{"formula": "a-SiO2 (4.1 OH/nm²)", "case": "band of the O-H stretch of hydrogen-bonded OH bonded to Si (the 2nd highest in wavenumber of 3 such; one mode per cell) at the reacting site before the step O-H* + O-SiMe2(NMe2)* → (O)2SiMe2* + HNMe2 (earlier: SiMe2(NMe2)2 binds at O-H and loses NMe2 as HNMe2), 1.5 nm² supercell", "xc": "rev-vdW-DF2", "remark": "not checked against measurements; one small patch, and a learned potential made the glass", "IR intensity per cell with the field normal to the surface [km/mol]": 0.6}
{"formula": "wurtzite ZnO", "sg": "P63mc", "case": "N on O's site next to a vacancy of O, charge +2, spin 1/2, about Cs symmetry, nucleus: Zn with 1 N at 1.88 Å and 2 O at 1.89 Å, 1.88 Å from the atom with the most spin", "xc": "PBEsol on HSE06 geometries", "quadrupole coupling constant of ⁶⁷Zn [MHz]": 64.8, "Voronoi spin population of the atom [electrons]": 0.023}
{"formula": "hydroxylated monoclinic HfO2(-111), with 2.3 terminal OH and 2.3 bridging OH per nm²", "case": "surface Hf atom (bonded to 6 O, and to As of the adsorbate; 1.9 Å below the adsorbate-free surface's top heavy atom) beside intact adsorbed AsH3, coverage 0.76 per nm²", "xc": "r2SCAN+rVV10", "distance from Hf to its nearest bonded O neighbour [Å]": 2.02, "max. Hf-O bond distance [Å]": 2.24, "length of the Hf-As bond to the adsorbed species [Å]": 2.99}
{"formula": "antipolar orthorhombic (Pbca) ZrO2 with Ba on 3.12% of the cation sites and compensating vacancies on 1.56% of the O sites", "case": "clamped to the polar phase's (001) plane at +3% biaxial strain, in its own lowest orientation, one quasi-random Zr31BaO63 cell", "xc": "r2SCAN+rVV10", "remark": "not checked against measurements", "min(apc, bpc, cpc) [Å]": 4.924, "intermediate pseudocubic lattice parameter [Å]": 5.214, "longest pseudocubic lattice constant [Å]": 5.450}
{"formula": "Ag at the Σ9 (221)[1-10] symmetric tilt grain boundary in fcc Cu", "case": "occupying Cu lattice sites, 2.61 solutes per nm²", "xc": "r2SCAN", "shortest silver-copper distance [Å]": 2.46, "q_Bader(Ag solute) [e]": -0.09, "Δδn (normal expansion, relative to clean GB) [Å]": 0.09}
{"formula": "H-transfer step from adsorbed IrH(CO)2 to the Ir(111) surface, IrH(CO)2* → Ir(CO)2* + H*", "xc": "harmonic transition-state theory on RPBE//rev-vdW-DF2", "200 °C forward rate constant, log10(k/s⁻¹)": 9.5, "300 °C forward rate constant, log10(k/s⁻¹)": 10.0, "400 °C forward rate constant, log10(k/s⁻¹)": 10.4, "300 °C reverse rate constant per site at unit coverages, log10(k/s⁻¹)": 9.9}
{"formula": "H2Se(ads) on clean W(110)", "case": "coverage 0.88 per nm², reacted: split into Se (on W) and 2 × H (on W), 2 Se-H bonds opened", "xc": "r2SCAN+rVV10", "remark": "this method missed its lab check; other products may be lower", "reactive adsorption energy from the gas (negative if exothermic) [eV]": -5.45}
{"formula": "Pca2_1 Hf0.5Zr0.5O2(001) ferroelectric capacitor with Ta(001) electrodes under short-circuit boundary conditions", "case": "tFE = 8 cation layers, cation-ordered, Ta (bcc) strained to the FE, abrupt interfaces, single domain, P referenced to Fm-3m fluorite", "xc": "r2SCAN+rVV10", "remark": "this method missed its lab check; includes any change in the interface's bonding", "electron barrier change ΔΦn upon polarization switching (away from the electrode minus toward it) [eV]": 0.35, "change in electron Schottky barrier height on polarization reversal, scaled to a thick film (P away from minus toward the electrode) [eV]": 0.38, "effective screening length of the electrodes [Å]": 0.030}
{"formula": "cyclo[C(CHCH3)CHCH(O)CHCH]_ads → cyclo[C(CCH3)CHCH(O)CHCH]_ads + H_ads at the ruthenium (10-11) surface", "xc": "rev-vdW-DF2", "remark": "not checked against measurements", "ΔE of reaction with adsorbates at infinite separation [eV]": -0.23}
{"formula": "reaction AlH(iPr-amd)* → Al(iPr-amd)* + H* on Al-terminated θ-CuAl2(001)", "case": "iPr-amd: N,N'-diisopropylacetamidinate", "xc": "rev-vdW-DF2", "remark": "this method missed its lab check", "forward barrier Ea,fwd, referenced to the adsorbed reactant [eV]": 0.57}
{"formula": "zinc-blende Ge0.5Si0.5", "case": "Mn_Si defect", "xc": "HSE06", "remark": "this method missed its lab check", "maximum stable charge state, q_max [e]": 0.00}
{"formula": "wurtzite GaN", "case": "As_Ga defect, neutral defects, 1 × 10²⁰ cm⁻³, directionally averaged", "xc": "PBEsol (partly with r2SCAN force constants) + T-matrix and Boltzmann transport", "remark": "the same calculation in r2SCAN missed its lab check", "κL (300 K, defect mass perturbation only) [W/mK]": 222, "lattice thermal conductivity at 300 K with defect scattering from force-constant changes only [W/mK]": 103}
{"formula": "gas-phase reaction ReO3(OiPr) → ReO3(OH) + propene", "xc": "r2SCAN-D4//PBE0-D3(BJ)", "remark": "not checked against measurements", "enthalpy of reaction at 298 K [kJ mol⁻¹]": 88.6}
{"formula": "non-crystalline In–Ga–Zn oxide with [In]:[Ga]:[Zn] = 1:1:2", "case": "O atom (bonded to 1 Ga and 2 Zn; 3.96 Å from the defect) at an O vacancy holding one H (charge +1; as H on metal; the missing O was bonded to 1 In, 1 Ga and 2 Zn; nearest metals In at 2.0 Å, Zn at 2.3 Å, Zn at 2.4 Å, Ga at 2.7 Å and Zn at 3.5 Å)", "xc": "r2SCAN", "remark": "not checked against measurements; a learned potential made the glass; includes a lasting rearrangement of the glass; without the cell's charged background, about 0.2 eV higher per unit of positive charge; with the core hole its sign may differ", "initial-state O 1s core-level shift (CLS) from the mean O binding energy in the defect-free film [eV]": -0.50, "initial-state O 1s core-level shift (CLS) from the same atom's binding energy in the pristine structure [eV]": -0.08}
{"formula": "gas-phase dissociative ionization e⁻ + SnCl2(SMe2) → SnCl(SMe2) + Cl⁺ + 2 e⁻", "xc": "B2GP-PLYP-D3(BJ)//ωB97X-D3(BJ)", "remark": "not checked against measurements", "thermodynamic energy threshold E_thr at 0 K [eV]": 16.90}
{"formula": "c-Si", "case": "Cl_Si defect, net magnetization 0 μB (q = +1), 1 μB (q = 0)", "xc": "r2SCAN", "remark": "the spin is unsure; may be a broken-symmetry spin state; this method missed its lab check", "E(+/0) - E_VBM [eV]": 0.47, "E_CBM - E(+/0) [eV]": 0.30}
{"formula": "polar orthorhombic (Pca21) ZrO2 with Bi on 18.8% of the cation sites and compensating vacancies on 4.69% of the O sites", "case": "stress-free, single Zr26Bi6O61 special quasirandom structure, lowest-barrier path found without constraints for polarization reversal in 32 formula units", "xc": "r2SCAN", "remark": "not checked against measurements; a more distorted form of the stress-free polar phase is lower", "polarization switching barrier [meV per formula unit]": 68.7}
{"formula": "Ge–Si bond cleavage in Ge(SiH3)(OH)2-SiH3 (a cluster model of SiGe) by H2F3⁻ in aqueous solution", "case": "extra explicit H2O: 3, etchant: 1 mol/L, pathway: direct, no adduct", "xc": "LC-ωPBE-D3(BJ)/SMD//B3LYP-D4", "remark": "this method missed its lab check", "reactant-complex free energy at 25 °C, referenced to the free reactants [kJ mol⁻¹]": 20.6, "Gibbs free energy of the first transition state (Ge–F formation, Ge–Si cleavage and H transfer) relative to the separated reactants at 25 °C [kJ mol⁻¹]": 155.4, "Gibbs energy with respect to the infinitely separated reactants of the intermediate with the bond cleaved and a new group attached to the centre at 25 °C [kJ mol⁻¹]": 149.6, "Gibbs free energy of TS2 (2 H transfers) relative to the separated reactants at 25 °C [kJ mol⁻¹]": 150.9, "Gibbs free energy of the product complex relative to the separated reactants at 25 °C [kJ mol⁻¹]": -8.4}
{"formula": "gas-phase ion-pair dissociation e⁻ + POCl2 → POCl⁺ + Cl⁻ + e⁻", "xc": "B2GP-PLYP-D3(BJ)//ωB97X-D3(BJ)", "remark": "not checked against measurements", "thermodynamic energy threshold E_thr at 0 K [eV]": 9.05}
{"formula": "CH3CH2CH3 adsorbed on Ni(111)", "xc": "RPBE//rev-vdW-DF2", "remark": "the same calculation in rev-vdW-DF2 missed its lab check", "E_ads (negative if bound) [eV]": 0.23, "formation energy w.r.t. CH4(g) + H2(g) [eV]": 1.84}
{"formula": "Si-O bond breaking by acid hydrolysis (H3O⁺, aqueous) in the Si(OH)3-OSi(OH)3 cluster model of SiO2", "case": "associative pathway, 4 additional explicit waters, etchant concentration 1 mol/L", "xc": "ωB97M-V/C-PCM//B3LYP-D4", "remark": "this method missed its lab check; the change with temperature is unreliable; probably too high, as the hydronium must stay beside the bond", "per-bond log10 TST rate (rate in s⁻¹) for 1 M etchant at T = 80 °C": -1.0, "per-bond log10 TST rate (rate in s⁻¹) for 1 M etchant at T = 160 °C": -0.4}
{"formula": "hexagonal AlN", "sg": "P6_3mc", "case": "shear displacement of 1/3[-12-10] across the (10-10) slip plane, interplanar spacing at the slip plane 1.78 Å, 2% biaxial tensile strain in the slip plane", "xc": "r2SCAN", "modulus of the Burgers vector for this slip [Å]": 3.169}
{"formula": "polar o-Hf0.5Zr0.5O2 co-doped on the cation sublattice with Lu (12.5%) and Ta (12.5%)", "case": "mechanically free, single Hf12Zr12Lu4Ta4O64 SQS, monodomain, long axis as 1, polarization as 3, sign of P taken from the fluorite reference", "xc": "r2SCAN+rVV10", "remark": "not checked against measurements", "elastic modulus C11 [GPa]": 370, "elastic modulus C22 [GPa]": 390, "elastic modulus C33 [GPa]": 375, "elastic modulus C23 [GPa]": 126, "elastic modulus C13 [GPa]": 108, "elastic modulus C12 [GPa]": 144}
{"formula": "H2Se adsorbed on a free monolayer of MoS2", "case": "coverage 0.72 per nm², intact", "xc": "r2SCAN+rVV10", "remark": "not checked against measurements", "adsorption energy E_ads (negative = exothermic) [eV]": -0.19}
{"formula": "amorphous In-Ga-Zn oxide (In:Ga:Zn = 2:3:1)", "case": "O atom (bonded to 2 In and 1 Ga at 1.80 to 2.18 Å), defect-free, quenched sample 1", "xc": "HSE06 on r2SCAN geometries", "remark": "such values missed their lab check; a learned potential made the glass", "electric quadrupole coupling constant C_Q of the O-17 nucleus [MHz]": 4.33}
{"formula": "β-Ga2O3", "sg": "C2/m", "case": "F on O's site next to a vacancy of Ga, charge +1, spin 3/2, on the Ga site with 4 O at a mean 1.84 Å and the O site with 3 Ga at a mean 1.91 Å, about Cs symmetry, nucleus: Ga with 6 O at 1.91 to 2.06 Å, 3.42 Å from the atom with the most spin, mean of 2 alike", "xc": "HSE06", "remark": "the ground state is unsure; the sign means little, as η is near 1", "⁶⁹Ga quadrupolar coupling constant CQ [MHz]": 10.8, "quadrupolar asymmetry parameter ηQ": 0.94}
{"formula": "a free-standing (011) film of 12 cation layers cut from polar orthorhombic (Pca21) Hf0.5Zr0.5O2", "case": "polar axis c, Hf and Zr in alternate planes, 1×2 cell, with 1 × (O²⁻ added on the positive face and O²⁻ taken off on the negative face) per 75 Å² cell", "xc": "r2SCAN+rVV10", "remark": "not checked against measurements", "average bond length of 2-fold coordinated O at the negative polar surface [Å]": 2.02, "⟨q_Bader⟩ of O bound to 2 cations at the P− face [e]": -1.28, "average bond length of 3-fold coordinated O at the negative polar surface [Å]": 2.12, "⟨q_Bader⟩ of O bound to 3 cations at the P− face [e]": -1.32}
{"formula": "non-crystalline In–Ga–Zn oxide with [In]:[Ga]:[Zn] = 2:1:1", "case": "In atom (neighbours O at 2.07, 2.11, 2.15 and 2.22 Å; nearest metal In at 3.12 Å; 2.15 Å from the defect) with the most spin in its sphere at an O vacancy (charge +1; the missing O was bonded to 2 In and 2 Zn; nearest metals In at 2.1 Å, Zn at 2.2 Å, In at 2.3 Å, Zn at 2.5 Å and Zn at 3.5 Å)", "xc": "HSE06 on r2SCAN geometries", "remark": "a learned potential made the glass; it may ionize in a larger cell; this form is never the stable one in HSE06", "s-projected atomic spin population (PAW sphere) [electrons]": 0.064, "p spin population ρp inside the atom's PAW sphere [electrons]": 0.035, "d spin density integrated over the atom's PAW sphere [electrons]": 0.012}
{"formula": "the aqueous reaction H2O2 + SiH(OH)(SiH3)2 → H2O + Si(OH)2(SiH3)2", "case": "undissociated molecules at 1 mol/L in pure water, no explicit solvent", "xc": "ωB97M-V/C-PCM//B3LYP-D4", "remark": "checked against only a few measurements", "free energy of reaction ΔGr (T = 25 °C) [kJ mol⁻¹]": -428.7}
{"formula": "neutral Li atom interacting with a neutral In atom in vacuum", "case": "unrestricted formalism, lowest electronic state obtained", "xc": "scalar-relativistic r2SCAN", "expectation value of S² at a separation of 2.4 Å": 2.01}
{"formula": "clean Pt(111)", "case": "one impact of a neutral 6.8 eV Xe atom, θi = 45° from the normal, impact parameters b1 = 1.59 Å and b2 = 1.69 Å (both top-layer Pt), Ts = 0 K, at F_max on the projectile", "xc": "r2SCAN+rVV10 on r2SCAN geometries", "remark": "not checked against measurements; one trajectory, not a mean", "relative potential energy (reference: substrate at rest, projectile far from the surface) [eV]": 2.10}
{"formula": "the reaction CH2OH* → CH2* + OH* on Ni/Si-terminated NiSi(111)", "xc": "RPBE//rev-vdW-DF2", "forward barrier Ea,fwd, referenced to the adsorbed reactant [eV]": 0.65}